First-principles data

Within LDA, the (11-20) surface of trigonal BaSi2 in P-3m1 (6.1 Å film) (remark: doubtful: it includes the strain energy of another functional's geometry) is found to have a surface energy of 0.8 J/m2. The (11$\bar{2}$0) surface of Hf$_4$Al$_2$CN in P$\bar{3}$m1, #164 (t$_{film}$ = 8.0 Å) was studied in vdW-DF-C09 (remark: doubtful: it includes the strain energy of another functional's geometry), where its surface energy equals 2.7 J/m2. The (100) surface of Nb$_2$W$_3$Mo$_2$ in C2/m, #12 (t$_{film}$ = 4.9 Å) was studied in LDA (remark: doubtful: the reference from which the result counts may be unsound), where its surface energy equals 3.5 J/m2. The (0001) surface of corundum-type Ti2O3 in R-3c (4.7 Å film) was studied in AM05, where its surface energy equals 1.3 J/m2. Within PBE, the (11$\bar{2}$0) surface of NiFe in R$\bar{3}$m, #166 (t$_{film}$ = 6.2 Å) (remark: doubtful: it includes the strain energy of another functional's geometry) is found to have a surface energy of 2.6 J/m2. Within PBE, the (010) surface of MoMn in Cmmm, #65 (t$_{film}$ = 12.7 Å) (remark: doubtful: it includes the strain energy of another functional's geometry) is found to have a surface energy of 2.6 J/m2. Within MACE-MPA-0 (machine-learned potential), the (001) surface of rocksalt nickel monohydride (t$_{film}$ = 9.3 Å) is found to have a surface energy of 2.5 J/m2. The (100) surface of ReCoB in Pnma (11.1 Å film) was studied in r2SCAN (remark: doubtful: it includes the strain energy of another functional's geometry), where its surface energy equals 3.6 J/m2. Within PET-OMat-S (machine-learned potential), the (001) surface of FeCo$_2$ in I4/mmm, #139 (t$_{film}$ = 10.6 Å) is found to have a surface energy of 2.7 J/m2. Within PBE, the (11$\bar{2}$0) surface of Y$_3$In$_2$N$_5$ in R$\bar{3}$m, #166 (t$_{film}$ = 3.4 Å) is found to have a surface energy of 1.4 J/m2. The (100) surface of rutile VO2 in P42/mnm (4.5 Å film) was studied in r2SCAN (remark: doubtful: it includes the strain energy of another functional's geometry), where its surface energy equals 1.0 J/m2. The (11$\bar{2}$0) surface of wurtzite aluminium antimonide (t$_{film}$ = 13.0 Å) was studied in rSCAN, where its surface energy equals 0.6 J/m2.